1. W$_{2}$Nb (I4/mmm, No. 139), neutral W-on-Nb antisite, Nb-rich chemical potentials, 27 atoms per supercell, biaxial ε$_{∥}$ = -1.6% in (001): PET-OMAD-S (machine-learned potential) E$_{form}$ 0.13 eV
2. Zn$_{2}$Mg$_{3}$O$_{5}$ (C2/m, No. 12), Cu on the Zn site, 1 out of 6: LDA a-axis lattice constant 9.826 Å, unit cell dimension b 2.964 Å, cell length c 7.235 Å, average distance from the dopant site to its 6 nearest neighbors 2.106 Å, change in cell volume per atom -0.281 %